Computed values

cluster of 3 Pt atoms on the clean rutile TiO$_{2}$(110) surface, most stable horizontal arrangement
functional: r²SCAN+rVV10
remark: depends on the slab's thickness
shortest Pt-Pt distance in the cluster: 2.45 Å
d$_{min}$ to surface O: 2.09 Å
Bader net charge on the supported cluster (positive = electron-deficient): 0.27 e
net spin magnetization of the cluster by Hirshfeld partitioning: 0.0 μB
E$_{adh}$, frozen free-cluster reference (positive = bound): 4.25 eV